## thermal ALD of RhSi on Si-terminated MnP-type RhSi(011) (axes b < a < c) from [RhCl(PF3)2]2, then SiH4, then H2, doses: 10 Pa for 2 s then 100 Pa for 10 s then 100 Pa for 10 s, with 5 s purges
a mean-field microkinetic model on optB88-vdW//rev-vdW-DF2 (worse than guessing on published processes) results
remark: this model missed its lab check; growth from the precursor alone may be false; some by-products' volatility is assumed; saturation is unsure, as dense layers rebuild the surface; self-limited growth, with solid SiP favoured
net number of Rh atoms deposited per unit area per cycle at 300 °C: 3.2 atoms/nm²
net number of Si atoms deposited per unit area per cycle at 300 °C: 4.2 atoms/nm²

## thermal ALD of Rh on Rh(111) from [RhCl(CO)2]2, then N2O, doses: 10 Pa for 2 s then 100 Pa for 10 s, with 5 s purges
a mean-field microkinetic model on optB88-vdW//rev-vdW-DF2 (worse than guessing on published processes) results
remark: this model missed its lab check; the model has no sink for the precursor's carbon, so any that stays limits growth; unlimited, CVD-like growth from an endless supply of gas
net number of Rh atoms deposited per unit area per cycle at 300 °C: 6.2 atoms/nm²
net number of Rh atoms deposited per unit area per cycle at 400 °C: 200 atoms/nm²